Task: estimate the rev-vdW-DF2 result for an ordered monolayer of the silanetriol C10H7F17O3Si (O-H* + R-Si(OH)3 → O-Si(OH)2R* + H2O, R = 1H,1H,2H,2H-perfluorodecyl) on Si(111), with one OH on each top Si atom (1-molecule cell, 2.61 molecules/nm²) (remark: this kind of calculation missed its lab check; the silanes aren't cross-linked).
Answer: height of the monolayer's topmost atom above that of the uncoated surface, excluding hydrogen atoms 11.4 angstrom

Task: estimate the rev-vdW-DF2 result for an ordered monolayer of the phosphonic acid C10H6F17O3P (R-PO(OH)2 → RPO3* + H2, R = 1H,1H,2H,2H-perfluorodecyl) on clean Rh(111) (2-molecule cell, 3.22 molecules/nm²) (remark: this kind of calculation missed its lab check).
Answer: height of the monolayer's topmost atom above that of the uncoated surface, excluding hydrogen atoms 14.9 angstrom